Compound  Case  Method  Result
transition state of the gas-phase ligand exchange WH2Cp2 + TiCl4 → WHCp2Cl + TiHCl3  singlet path  ωB97X-D3(BJ)  W-H distance (breaking bond) 2.08 Å; W-H Mayer bond order (breaking bond) 0.18; Ti-Cl distance (breaking bond) 2.35 Å; Ti-Cl Mayer bond order (breaking bond) 0.78; W-Cl distance (forming bond) 2.87 Å; W-Cl Mayer bond order (forming bond) 0.44
ligand redistribution WH2Br3(g) + AlH3(g) → WH3Br2(g) + AlH2Br(g)  -  ωB97X-D3(BJ)  W-H distance (new bond in the first product) 1.68 Å; W-H Mayer bond order (new bond in the first product) 0.96; Hirshfeld charge on the W in the first product 0.35 e; Al-Br distance (new bond in the second product) 2.25 Å; Al-Br Mayer bond order (new bond in the second product) 1.18; Hirshfeld charge on the Al in the second product 0.49 e